Q: What does vdW-DF2 give for Pb substituting for In in hexagonal Ag5 In1 (P-62m) (substituted fraction x = 1/6) (remark: doubtful: it includes the strain energy of another functional's geometry)?
A: The energy of substitution is 0.3 eV.

Task: estimate the HSE06+D3(BJ) result for Cl substituting for S (3-fold site) in Sb2S2Se (C2/m) (1 in 12) (remark: doubtful: it includes the strain energy of another functional's geometry).
Answer: energy of substitution 0.6 eV

Task: estimate the PET-OMat-S (machine-learned potential) result for Na substituting for Sr in monoclinic SrAl4O7 (strontium dialuminate) (C2/c) (substituted fraction x = 1/4).
Answer: energy of substitution 3.9 eV

Task: estimate the MACE-MPA-0 (machine-learned potential) result for Bi substituting for Zr in rhombohedral Hf2 S3 Se3 Zr1 (R3) (substituted fraction x = 1/4) (remark: doubtful: it includes the strain energy of another functional's geometry).
Answer: energy of substitution 4.2 eV

Task: estimate the mBEEF result for Na substituting for Hf in monoclinic C1 Hf2 In1 Ti1 (P2/m) (substituted fraction x = 1/12) (remark: doubtful: it includes the strain energy of another functional's geometry).
Answer: energy of substitution 1.7 eV

Q: What does r2SCAN meta-GGA give for Ni substituting for vanadium in tetragonal scheelite BVO (substituted fraction x = 1/4)?
A: The energy of substitution is 9.1 eV.

Q: What does HSE06 hybrid DFT give for Pd substituting for Cu in trigonal Cu2 Mg3 Y3 Zn1 (P31m) (substituted fraction x = 1/6) (remark: doubtful: it includes the strain energy of another functional's geometry)?
A: The energy of substitution is -1.7 eV.

Q: What does r2SCAN meta-GGA give for Cr substituting for Fe in hexagonal Fe3 Mn1 (P63/mmc) (substituted fraction x = 1/18) (remark: doubtful: the cells may differ in a second way, such as a distortion that only some of them made, so their differences needn't come from the stated change)?
A: The energy of substitution is -0.2 eV.

Task: estimate the optB88-vdW result for Zr substituting for Hf in tetragonal Ge1 Hf1 Y1 (P4/nmm) (substituted fraction x = 1/8) (remark: doubtful: it includes the strain energy of another functional's geometry).
Answer: energy of substitution -0.1 eV

Q: What does PET-MAD-S 1.6 (machine-learned potential) give for Sn substituting for Ga (12-fold site) in cubic Ga12 Pt1 Y4 (Im-3m) (substituted fraction x = 1/24)?
A: The energy of substitution is 0.6 eV.

Q: What does BEEF-vdW give for P substituting for Se (site 1 of 2) in orthorhombic Pt1 Se4 Y5 (Fmmm) (substituted fraction x = 1/12) (remark: doubtful: it includes the strain energy of another functional's geometry)?
A: The energy of substitution is 0.2 eV.

Task: estimate the optB88-vdW result for Lu substituting for Hf in monoclinic Hf1 Te4 Ti1 (P2/m) (substituted fraction x = 1/4).
Answer: energy of substitution -0.6 eV

Task: estimate the rVV10 result for Al substituting for Si in SiTe (R-3m) (1 in 14).
Answer: energy of substitution -0.8 eV

Q: What does MACE-MPA-0 (machine-learned potential) give for Cd substituting for Si in alpha-diplatinum silicide (substituted fraction x = 1/8) (remark: doubtful: the cell's symmetry or starting geometry may have kept it from a lower structure)?
A: The energy of substitution is 2.5 eV.

Task: estimate the r2SCAN meta-GGA result for Bi substituting for Ge (site 3 of 6) in triclinic Ge3 Si1 Sn2 (P1) (substituted fraction x = 1/12) (remark: doubtful).
Answer: energy of substitution 1.0 eV

Q: What does DFT (PBEsol) give for vanadium substituting for Ta (site 2 of 2) in monoclinic Mo1 N4 Ta2 W1 (P2/m) (substituted fraction x = 1/8)?
A: The energy of substitution is -0.1 eV.

Q: What does PET-OMat-S (machine-learned potential) give for Fe substituting for Ni (site 3 of 4) in tetragonal Al2 Mo1 Ni9 (P4/mmm) (substituted fraction x = 1/36)?
A: The energy of substitution is 0.5 eV.

Task: estimate the r2SCAN meta-GGA result for Zn substituting for In in In2BP3 (I-4m2) (1 in 10) (remark: doubtful).
Answer: energy of substitution 0.0 eV

Task: estimate the r2SCAN meta-GGA result for As substituting for P in Sr3MgP (Pm-3m) (1 in 8).
Answer: energy of substitution 0.0 eV

Task: estimate the DFT (PBEsol) result for Sc substituting for Ta (site 1 of 2) in trigonal C6 Hf3 Nb1 Ta2 (P3m1) (substituted fraction x = 1/6).
Answer: energy of substitution -0.4 eV

Task: estimate the r2SCAN+rVV10 result for In substituting for V (10-fold site) in SrV3O7 (Pmmn) (1 in 12).
Answer: energy of substitution 4.0 eV

Task: estimate the SOGGA result for Sn substituting for Bi in monoclinic Bi2 Cs1 K1 Pb2 (Cm) (substituted fraction x = 1/12) (remark: doubtful: it includes the strain energy of another functional's geometry).
Answer: energy of substitution 0.1 eV

Q: What does vdW-DF2 give for In substituting for Zn in LiNbO3-type zinc metagermanate (substituted fraction x = 1/8) (remark: doubtful)?
A: The energy of substitution is 0.5 eV.

Q: What does DFT-LDA give for As substituting for S in orthorhombic Ag2 Cd1 S2 Se2 Sn1 (Fmm2) (substituted fraction x = 1/8) (remark: doubtful: it includes the strain energy of another functional's geometry)?
A: The energy of substitution is 1.4 eV.

Task: estimate the r2SCAN+D3(BJ) result for Ir substituting for Si in C40 molybdenum disilicide (substituted fraction x = 1/18).
Answer: energy of substitution 1.6 eV

Q: What does r2SCAN+SOC give for Au substituting for Cu in tetragonal Cu4 Rb1 Se3 (P4/mmm) (substituted fraction x = 1/16) (remark: doubtful: it includes the strain energy of another functional's geometry)?
A: The energy of substitution is 0.6 eV.

Q: What does PET-OMat-S (machine-learned potential) give for La substituting for Ca (site 1 of 3) in monoclinic Ca5 P8 (C2/m) (substituted fraction x = 1/10)?
A: The energy of substitution is -0.4 eV.

Task: estimate the r2SCAN meta-GGA result for Si substituting for Te in tetragonal Cu2 Ge1 Te4 Zn1 (I-4) (substituted fraction x = 1/16).
Answer: energy of substitution 1.8 eV

Q: What does r2SCAN+SOC give for Zr substituting for Ta (site 2 of 2) in TaNb3P4 (Cm) (1 in 4) (remark: doubtful: it includes the strain energy of another functional's geometry)?
A: The energy of substitution is -0.4 eV.

Task: estimate the r2SCAN meta-GGA result for W substituting for Cu in tetragonal CuAlTe2 (copper aluminum ditelluride) (I-42d) (substituted fraction x = 1/8).
Answer: energy of substitution 5.0 eV

Q: What does WC give for I substituting for Se (site 2 of 3) in monoclinic Cd1 Mg2 Se3 (Cc) (substituted fraction x = 1/18) (remark: doubtful: it includes the strain energy of another functional's geometry)?
A: The energy of substitution is 1.6 eV.

Task: estimate the HSE06 hybrid DFT result for Ti substituting for Mo in cubic Mo1 V3 (Fm-3m) (substituted fraction x = 1/8).
Answer: energy of substitution 0.5 eV